{"formula": "R-niobium pentoxide", "xc": "r²SCAN", "electrons per atom (filled shells, Nb 4d)": 2.5, "band centre from the valence band top (filled shells, Nb 4d) [eV]": -3.73, "electrons per atom (filled shells, O 2p)": 4.8, "band centre from the valence band top (filled shells, O 2p) [eV]": -2.50}
{"formula": "Gd2Zn6Ge3", "sg": "P-62m, No. 189", "xc": "r²SCAN", "electrons per atom (filled shells, Ge 4s)": 1.5, "band centre from the Fermi level (filled shells, Ge 4s) [eV]": -9.45, "electrons per atom (filled shells, Ge 4p)": 3.7, "band centre from the Fermi level (filled shells, Ge 4p) [eV]": -3.44}
{"formula": "YCoNi", "sg": "P-6m2, No. 187", "xc": "r²SCAN", "electrons per atom (filled shells, Y 4d)": 2.2, "band centre from the Fermi level (filled shells, Y 4d) [eV]": -2.36, "electrons per atom (filled shells, Co 3d)": 7.9, "band centre from the Fermi level (filled shells, Co 3d) [eV]": -2.07, "electrons per atom (filled shells, Ni 3d)": 8.9, "band centre from the Fermi level (filled shells, Ni 3d) [eV]": -2.07}
{"formula": "Y3Al", "sg": "P63/mmc, No. 194", "xc": "r²SCAN", "electrons per atom (filled shells, Y 4d)": 2.1, "band centre from the Fermi level (filled shells, Y 4d) [eV]": -1.26, "electrons per atom (filled shells, Al 3p)": 2.5, "band centre from the Fermi level (filled shells, Al 3p) [eV]": -1.69}
{"formula": "KNa3In9", "sg": "Cmce, No. 64", "xc": "r²SCAN", "electrons per atom (filled shells, K 3p)": 6.0, "band centre from the valence band top (filled shells, K 3p) [eV]": -15.33, "electrons per atom (filled shells, In 5s)": 1.1, "band centre from the valence band top (filled shells, In 5s) [eV]": -5.49, "electrons per atom (filled shells, In 5p)": 2.2, "band centre from the valence band top (filled shells, In 5p) [eV]": -2.56}
{"formula": "Ba2NpN3", "sg": "Cmme", "xc": "r²SCAN", "electrons per atom (filled shells, N 2p)": 4.0, "band centre from the valence band top (filled shells, N 2p) [eV]": -2.32}
{"formula": "CaLa2Au3", "sg": "Cmmm, No. 65", "xc": "r²SCAN", "electrons per atom (filled shells, La 5d)": 2.4, "band centre from the Fermi level (filled shells, La 5d) [eV]": -2.49, "electrons per atom (filled shells, La 4f)": 0.2, "band centre from the Fermi level (filled shells, La 4f) [eV]": -2.27, "electrons per atom (filled shells, Au 5d)": 9.6, "band centre from the Fermi level (filled shells, Au 5d) [eV]": -4.85}
{"formula": "SrCu2F8", "sg": "I422", "xc": "r²SCAN", "electrons per atom (filled shells, Cu 3d)": 8.8, "band centre from the valence band top (filled shells, Cu 3d) [eV]": -2.07, "electrons per atom (filled shells, F 2p)": 5.6, "band centre from the valence band top (filled shells, F 2p) [eV]": -2.02}
{"formula": "Na2PaNpTe4", "sg": "P2/m, No. 10", "xc": "r²SCAN+rVV10", "electrons per atom (filled shells, Pa 6d)": 2.5, "electrons per atom (filled shells, Pa 5f)": 1.9, "band centre from the Fermi level (filled shells, Pa 5f) [eV]": -0.81, "electrons per atom (filled shells, Np 6d)": 2.1, "electrons per atom (filled shells, Np 5f)": 4.2, "band centre from the Fermi level (filled shells, Np 5f) [eV]": -1.45}
{"formula": "LaCuGe3", "sg": "Cmmm, No. 65", "xc": "r²SCAN", "electrons per atom (filled shells, Ge 4s)": 1.4, "band centre from the Fermi level (filled shells, Ge 4s) [eV]": -8.88, "electrons per atom (filled shells, Ge 4p)": 2.7, "band centre from the Fermi level (filled shells, Ge 4p) [eV]": -3.35}
{"formula": "EuSnF7", "sg": "P21/c, No. 14", "xc": "r²SCAN", "electrons per atom (filled shells, Sn 5p)": 0.7, "band centre from the valence band top (filled shells, Sn 5p) [eV]": -4.33, "electrons per atom (filled shells, F 2p)": 5.6, "band centre from the valence band top (filled shells, F 2p) [eV]": -2.55}
{"formula": "Ca5LaAu6", "sg": "Cmmm, No. 65", "xc": "r²SCAN", "electrons per atom (filled shells, La 5d)": 2.8, "band centre from the Fermi level (filled shells, La 5d) [eV]": -2.44, "electrons per atom (filled shells, La 4f)": 0.2, "band centre from the Fermi level (filled shells, La 4f) [eV]": -2.59, "electrons per atom (filled shells, Au 5d)": 9.8, "band centre from the Fermi level (filled shells, Au 5d) [eV]": -4.75}
{"formula": "Ca3Pt2Zn3", "sg": "Pnma, No. 62", "xc": "r²SCAN", "electrons per atom (filled shells, Pt 5d)": 9.5, "band centre from the Fermi level (filled shells, Pt 5d) [eV]": -3.21, "electrons per atom (filled shells, Zn 3d)": 10, "band centre from the Fermi level (filled shells, Zn 3d) [eV]": -7.31}
{"formula": "CoNiZnGa", "sg": "F-43m", "xc": "r²SCAN", "electrons per atom (filled shells, Co 3d)": 8.0, "band centre from the Fermi level (filled shells, Co 3d) [eV]": -1.98, "electrons per atom (filled shells, Ni 3d)": 9.0, "band centre from the Fermi level (filled shells, Ni 3d) [eV]": -2.00, "electrons per atom (filled shells, Zn 3d)": 9.9, "band centre from the Fermi level (filled shells, Zn 3d) [eV]": -7.52}
{"formula": "PuB2C", "sg": "R-3m", "xc": "r²SCAN", "electrons per atom (filled shells, C 2p)": 3.1, "band centre from the Fermi level (filled shells, C 2p) [eV]": -4.71}
{"formula": "C14H26N2O8", "sg": "C2, No. 5", "xc": "r²SCAN+rVV10", "electrons per atom (filled shells, C 2p)": 2.7, "band centre from the valence band top (filled shells, C 2p) [eV]": -4.16, "electrons per atom (filled shells, H 1s)": 0.6, "band centre from the valence band top (filled shells, H 1s) [eV]": -4.94, "electrons per atom (filled shells, O 2p)": 4.7, "band centre from the valence band top (filled shells, O 2p) [eV]": -2.90}
{"formula": "C13H9N2O3ReS", "sg": "P-1, No. 2", "xc": "r²SCAN+rVV10", "electrons per atom (filled shells, N 2p)": 3.4, "band centre from the valence band top (filled shells, N 2p) [eV]": -5.65, "electrons per atom (filled shells, H 1s)": 0.6, "band centre from the valence band top (filled shells, H 1s) [eV]": -6.47, "electrons per atom (filled shells, Re 5d)": 5.7, "band centre from the valence band top (filled shells, Re 5d) [eV]": -2.74}
{"formula": "CeHCl5", "sg": "C2/c, No. 15", "xc": "r²SCAN+rVV10", "electrons per atom (filled shells, Ce 5d)": 1.9, "electrons per atom (filled shells, Ce 4f)": 1.0, "band centre from the valence band top (filled shells, Ce 4f) [eV]": -0.64, "electrons per atom (filled shells, H 1s)": 0.5, "band centre from the valence band top (filled shells, H 1s) [eV]": -4.95, "electrons per atom (filled shells, Cl 3p)": 5.3}
{"formula": "C10H14CoN4O8", "sg": "P-1, No. 2", "xc": "r²SCAN+rVV10", "electrons per atom (filled shells, N 2p)": 3.3, "band centre from the valence band top (filled shells, N 2p) [eV]": -5.14, "electrons per atom (filled shells, H 1s)": 0.5, "band centre from the valence band top (filled shells, H 1s) [eV]": -7.46}
{"formula": "C16H12CdN10S2", "sg": "P-1, No. 2", "xc": "r²SCAN+rVV10", "electrons per atom (filled shells, Cd 4d)": 10, "band centre from the valence band top (filled shells, Cd 4d) [eV]": -6.62, "electrons per atom (filled shells, C 2p)": 2.6, "band centre from the valence band top (filled shells, C 2p) [eV]": -5.15, "electrons per atom (filled shells, N 2p)": 3.5, "band centre from the valence band top (filled shells, N 2p) [eV]": -4.18}
{"formula": "Pb3(B3O7)(NO3)", "sg": "Pnma", "xc": "r²SCAN", "electrons per atom (filled shells, Pb 6s)": 1.8, "band centre from the valence band top (filled shells, Pb 6s) [eV]": -5.24, "electrons per atom (filled shells, Pb 6p)": 1.0, "band centre from the valence band top (filled shells, Pb 6p) [eV]": -2.54, "electrons per atom (filled shells, B 2p)": 1.1, "band centre from the valence band top (filled shells, B 2p) [eV]": -5.15}
{"formula": "Sr3Pd2Ga", "sg": "Pnma, No. 62", "xc": "r²SCAN", "electrons per atom (filled shells, Pd 4d)": 9.6, "band centre from the Fermi level (filled shells, Pd 4d) [eV]": -2.90, "electrons per atom (filled shells, Ga 4s)": 1.6, "band centre from the Fermi level (filled shells, Ga 4s) [eV]": -6.22, "electrons per atom (filled shells, Ga 4p)": 2.6, "band centre from the Fermi level (filled shells, Ga 4p) [eV]": -2.20}
{"formula": "CsIn3F10", "sg": "Pmma, No. 51", "xc": "r²SCAN", "electrons per atom (filled shells, F 2p)": 5.7, "band centre from the valence band top (filled shells, F 2p) [eV]": -1.48}
{"formula": "C16H11NO2", "sg": "P-1, No. 2", "xc": "r²SCAN+rVV10", "electrons per atom (filled shells, C 2p)": 2.7, "band centre from the valence band top (filled shells, C 2p) [eV]": -4.97, "electrons per atom (filled shells, H 1s)": 0.7, "band centre from the valence band top (filled shells, H 1s) [eV]": -5.93, "electrons per atom (filled shells, O 2p)": 4.4, "band centre from the valence band top (filled shells, O 2p) [eV]": -4.67}